first transition state in the aqueous oxidation of the Si-H bond of SiH(NH2)2-H (a cluster model of hydrogen-rich nitride or polysilazane) by H2O2, 3 further explicit waters, etchant at 1 mol/L, multistep oxidation; at this point: Si-O forms and 2 H transfers by ωB97M-V/SMD//B3LYP-D4 → Si-H Wiberg bond order (bond to the leaving group) 0.89, intrinsic atomic orbital (IAO) charge on the Si center 1.24 e, IAO-derived partial atomic charge on the H being displaced -0.18 e, Wiberg index of the developing Si···O bond 0.19
transition state in the aqueous cleavage of the Si-H bond of Si(SiH3)3-H (a cluster model of silicon) by HF, 1 further explicit water, etchant at 1 mol/L, direct path with no adduct; at this point: Si-F forms, Si-H breaks and 2 H transfers by ωB97M-V/SMD//B3LYP-D4 → Si-H Wiberg bond order (bond to the leaving group) 0.58, intrinsic atomic orbital (IAO) charge on the Si center 0.48 e, IAO-derived partial atomic charge on the H being displaced -0.26 e, Wiberg index of the developing Si···F bond 0.42